Simulation summary

* zirconium iridium platinum silicide Zr₂Ir₃PtSi₄ (P4̄m2), neutral interstitial zirconium (Zrᵢ), 30-atom supercell, referenced to the pure elements: HSE06 (remark: doubtful: it includes the strain energy of another functional's geometry) formation energy 4.35 eV
* intermetallic Sr₃Au₄Cu₂ (C2/m), silver substituting for copper (AgCu), 1/6 substitution: HSE06 substitution energy -0.10 eV
* Zn3Se2Te (I-4m2), P substituting for Se, 1 in 10: r2SCAN calculated width of the largest electronic gap close to E_F 1.601 eV, calculated E_LUMO − E_HOMO 0.000 eV
* iridium sulfide Ir₂S₃ (Pbcn), (010) face, film thickness 9.0 Å: mBEEF electron affinity 5.50 eV
* IrCo5 (P-62m), Mn substituting for Co (next to 9 Co and 3 Ir), 1 in 30: r2SCAN+rVV10 (remark: doubtful: it includes the strain energy of another functional's geometry) substitution energy 0.13 eV
* intermetallic V₄Pt₅Au(101) surface (P4/mmm), film thickness 10.7 Å: PET-OMat-S (machine-learned potential) γ_surf 2.18 J/m2
* SrMg2Cu2Sn2 (R-3m), (11-20) surface, 11.2 Å film: PBEsol E_vac − E_F 3.90 eV
* ordered Cd₀.₅Zn₀.₅Se₀.₅Te₀.₅ (P1), neutral tellurium monovacancy (VTe) (site 1 of 4), calculated in a cell of 32 atoms: r2SCAN calculated width of the largest electronic gap close to E_F 1.199 eV, calculated E_LUMO − E_HOMO 1.199 eV
* Ga₂Al₂N₃P(112̄0) surface (R3m), film thickness 4.9 Å: HSE06 calculated direct gap E_g,dir 1.867 eV
* Nb7Fe6 (R-3m), (10-11) surface, 12.6 Å film: PBEsol calculated VBM–CBM gap 0.00 eV
* Sc₅GeTe₄ (I4/m): r2SCAN+D3(BJ)-ATM+SOC (remark: doubtful: it includes the strain energy of another functional's geometry) formation energy from the elements -1.31 eV per atom
* Rb₂MgHF₃(100) surface (Immm), film thickness 4.0 Å: PBEsol electron affinity 0.65 eV
* intermetallic Nb₃V₄Sn₂ (P3̄m1), neutral vanadium monovacancy (v_{V}) (next to 1 V), calculated in a cell of 36 atoms: r2SCAN (remark: doubtful: the cells may be in different spin or electronic states, so their differences needn't come from the stated change) largest atomic shift in the host crystal 0.181 Å
* intermetallic PuRh₃ (Pm3̄m), neutral plutonium-on-rhodium antisite defect (PuRh), plutonium-rich, 32 atoms/cell: PBEsol (remark: doubtful: the cells may be in different spin or electronic states, so their differences needn't come from the stated change) formation energy -8.63 eV
* NdO2 (C2/m), (010) surface, 4.0 Å film: HISS electron affinity 0.91 eV
* intermetallic YScPd (P31m), neutral scandium monovacancy (VSc), 27-atom supercell, referenced to the pure elements: HSE06 (remark: doubtful: it includes the strain energy of another functional's geometry) formation energy 1.75 eV